Calculated properties

Al3GaP4 (space group Amm2) / HSE06 (remark: doubtful: it includes the strain energy of another functional's geometry) / energy of mixing from AlP and GaP in the P42/mnm structure 2.555 meV/atom